Simulation summary

When the NbF4···HF complex in the exit channel of the gas-phase abstraction reaction between NbF5 and atomic hydrogen (multiplicity: doublet) is calculated with ωB97X-D3(BJ), the Nb-F distance (bond that the reaction breaks) is 2.40 Å, the Nb-F Mayer bond order (bond that the reaction breaks) is 0.20, the H-F distance (bond that the reaction forms) is 0.94 Å and the H-F Mayer bond order (bond that the reaction forms) is 0.90.
We ran ωB97X-D3(BJ) on gaseous NbF4 (name: niobium tetrafluoride) and found that its Nb-F distance (center to ligand) is 1.863 Å, its smallest F-Nb-F angle is 100 degrees and its largest F-Nb-F angle is 130 degrees.
We ran ωB97X-D3(BJ) on the entrance-channel complex of the gas-phase NbF5 + H → NbF4 + HF abstraction (multiplicity: doublet) and found that its Nb-F distance (bond that the reaction breaks) is 1.83 Å, its Nb-F Mayer bond order (bond that the reaction breaks) is 0.97, its H-F distance (bond that the reaction forms) is 3.30 Å and its H-F Mayer bond order (bond that the reaction forms) is 0.00.
We ran ωB97X-D3(BJ) on gaseous NbF2⁻ (triplet, anion of: niobium difluoride) and found that its Nb-F distance (center to ligand) is 1.923 Å and its F-Nb-F angle is 180 degrees.
We ran ωB97X-D3(BJ) on the gas-phase ligand exchange NbF5 + AlH(CH3)2 → NbHF4 + Al(CH3)2F and found that its Nb-F distance (reacting bond in the first reactant) is 1.87 Å, its Nb-F Mayer bond order (reacting bond in the first reactant) is 0.93, its Hirshfeld charge on the Nb in the first reactant is 1.16 e, its Al-H distance (reacting bond in the second reactant) is 1.59 Å, its Al-H Mayer bond order (reacting bond in the second reactant) is 0.94 and its Hirshfeld charge on the Al in the second reactant is 0.55 e.
When the activated complex through which NbF5 and BCl3 exchange ligands in the gas phase to form NbClF4 and BCl2F (S = 0 pathway) is calculated with ωB97X-D3(BJ), the Nb-F distance (breaking bond) is 1.94 Å, the Nb-F Mayer bond order (breaking bond) is 0.65, the B-Cl distance (breaking bond) is 1.84 Å, the B-Cl Mayer bond order (breaking bond) is 0.97, the Nb-Cl distance (forming bond) is 2.70 Å and the Nb-Cl Mayer bond order (forming bond) is 0.43.
When the gas-phase insertion NbF5 + SiH2 → Nb(SiH2F)F4 is calculated with ωB97X-D3(BJ), the Nb-F distance (broken bond, in the product) is 3.57 Å, the Nb-F Mayer bond order (broken bond, in the product) is 0.00, the Nb-Si distance (new bond in the product) is 2.60 Å, the Nb-Si Mayer bond order (new bond in the product) is 0.96, the Si-F distance (new bond in the product) is 1.60 Å and the Si-F Mayer bond order (new bond in the product) is 1.09.
We ran ωB97X-D3(BJ) on the gas-phase ligand-exchange reaction NbF5 + SiH2I2 → NbF4I + SiH2FI and found that its Nb-F distance (reacting bond in the first reactant) is 1.87 Å, its Nb-F Mayer bond order (reacting bond in the first reactant) is 0.93, its Hirshfeld charge on the Nb in the first reactant is 1.16 e, its Si-I distance (reacting bond in the second reactant) is 2.41 Å, its Si-I Mayer bond order (reacting bond in the second reactant) is 1.18 and its Hirshfeld charge on the Si in the second reactant is 0.24 e.
We ran ωB97X-D3(BJ) on the gas-phase NbF5 + SiH(CH3)3 ligand-exchange product complex before dissociation into NbHF4 and SiF(CH3)3 (singlet state) and found that its Nb-F distance (bond that the reaction breaks) is 2.34 Å, its Nb-F Mayer bond order (bond that the reaction breaks) is 0.18, its Si-H distance (bond that the reaction breaks) is 3.92 Å, its Si-H Mayer bond order (bond that the reaction breaks) is 0.00, its Nb-H distance (bond that the reaction forms) is 1.73 Å and its Nb-H Mayer bond order (bond that the reaction forms) is 0.96.
When the product complex of the gas-phase ligand exchange NbF5 + Al(CH3)3 → Nb(CH3)F4 + Al(CH3)2F (singlet) is calculated with ωB97X-D3(BJ), the Nb-F distance (bond that the reaction breaks) is 2.13 Å, the Nb-F Mayer bond order (bond that the reaction breaks) is 0.37, the Al-C distance (bond that the reaction breaks) is 4.37 Å, the Al-C Mayer bond order (bond that the reaction breaks) is 0.00, the Nb-C distance (bond that the reaction forms) is 2.11 Å and the Nb-C Mayer bond order (bond that the reaction forms) is 1.16.
We ran ωB97X-D3(BJ) on the gas-phase ligand-exchange reaction NbF5 + Zn(C2H5)2 → Nb(C2H5)F4 + Zn(C2H5)F and found that its Nb-F distance (reacting bond in the first reactant) is 1.87 Å, its Nb-F Mayer bond order (reacting bond in the first reactant) is 0.93, its Hirshfeld charge on the Nb in the first reactant is 1.16 e, its Zn-C distance (reacting bond in the second reactant) is 1.96 Å, its Zn-C Mayer bond order (reacting bond in the second reactant) is 0.97 and its Hirshfeld charge on the Zn in the second reactant is 0.48 e.
We ran ωB97X-D3(BJ) on the protonolysis channel of the gas-phase NbF5 + CH3CH(CH3)OH reaction leading to Nb(CH3CH(CH3)O)F4 + HF and found that its Nb-F distance (reacting bond in the first reactant) is 1.87 Å, its Nb-F Mayer bond order (reacting bond in the first reactant) is 0.93, its Hirshfeld charge on the Nb in the first reactant is 1.16 e, its H-O distance (reacting bond in the second reactant) is 0.96 Å and its H-O Mayer bond order (reacting bond in the second reactant) is 0.98.